crystal  space group  theory  result
Zn6S2Se3Te  Pm  HSE06@PBE  computed smallest direct gap 1.844 eV
NiPt$_2$PdSi$_4$  Pm  PBEsol  average Ni-site bond length (10 nearest neighbors) 2.564 Å
Pt$_2$Ir$_3$Al$_5$  P4/mmm  mBEEF  density of states within about 0.2 eV of the Fermi energy 0.213 states/eV per atom
Cs2La2TeSe3  P3m1  PBEsol+D3(BJ)  average electron effective mass 0.50 m0
CoCu  Pm-3m  WC  density of states within about 0.2 eV of the Fermi energy 0.870 states/eV per atom; mean Fermi speed 3.285 10⁵ m/s; spin polarization P close to the Fermi level -66.98 %; largest local magnetic moment (spin contribution) 1.446 μ_B
CoFe$_2$Se$_4$  C2/m  PBEsol  net spin moment 0.36 μB per atom
Sm$_2$Cu$_2$In  Cmmm  PBEsol  computed band gap E$_g$ 0.00 eV
SnH$_3$Cl  Cmc2$_1$  LDA  average electron effective mass 0.48 m0